We ran BEEF-vdW on an antimony atom occupying a tellurium lattice site (Sb_Te) (next to 2 Nb and 1 V) in a sheet of VNb₃Te₈ (dopant: Sb, 4.17%) (remark: not the ground state; doubtful: the cells may differ in a second way, such as a distortion that only some of them made, so their differences needn't come from the stated change) and found that its mean density of states in a window of roughly ±0.4 eV centred on EF is 0.557 states/eV per atom, its spin polarisation near the Fermi level is 13.54 %, its total spin magnetic moment of the cell is 6.485 Bohr magnetons and its largest local magnetic moment (spin contribution) is 1.828 Bohr magnetons.